DFT results

Within HSE06 + SOC, the junction between Ga0.4375Al0.5625N and Ga0.75In0.25N grown on GaN(10−10) is found to have a ΔEc (Ga0.75In0.25N relative to Ga0.4375Al0.5625N) of -1.141 eV, a theoretical Eg(Al0.5625Ga0.4375N) of 4.117 eV and a theoretical Eg(In0.25Ga0.75N) of 2.429 eV.

Within a dielectric-dependent hybrid + SOC, the junction between CaTi0.25Zr0.75O3 and YScO3 grown on CaTi0.25Zr0.75O3(001) is found to have a ΔEv (CaTi0.25Zr0.75O3 relative to YScO3) of -0.363 eV, a theoretical Eg(CaZr0.75Ti0.25O3) of 4.994 eV and a theoretical Eg(YScO3) of 6.642 eV.